{"compound": "tetragonal Ba₂In₇Sn", "space_group": "#115", "method": "r2SCAN", "permittivity at 633 nm (ε1)": -2.7, "permittivity at 633 nm (ε2)": 25}
{"compound": "monoclinic Mo₃Si₄Tb₂", "space_group": "#14", "method": "r2SCAN", "permittivity at 633 nm (ε1)": 6.8, "permittivity at 633 nm (ε2)": 20}
{"compound": "orthorhombic AlSb₂Zr", "space_group": "#38", "method": "r2SCAN", "permittivity at 633 nm (ε1)": 12, "permittivity at 633 nm (ε2)": 18}
{"compound": "tetragonal MoTi₅", "space_group": "#123", "method": "r2SCAN", "permittivity at 633 nm (ε1)": -1.1, "permittivity at 633 nm (ε2)": 17}
{"compound": "monoclinic Ge₃RhY", "space_group": "#10", "method": "r2SCAN", "permittivity at 633 nm (ε1)": 5.3, "permittivity at 633 nm (ε2)": 15}
{"compound": "orthorhombic BaCa₂Cu", "space_group": "#63", "method": "r2SCAN", "permittivity at 633 nm (ε1)": -7.8, "permittivity at 633 nm (ε2)": 7.6}
{"compound": "orthorhombic HfNi₅P₂", "space_group": "#71", "method": "r2SCAN", "permittivity at 633 nm (ε1)": -1.5, "permittivity at 633 nm (ε2)": 17}
{"compound": "Ti4GeSbN2", "space_group": "P-6m2", "method": "r2SCAN", "permittivity at 633 nm (ε1)": -0.92, "permittivity at 633 nm (ε2)": 20}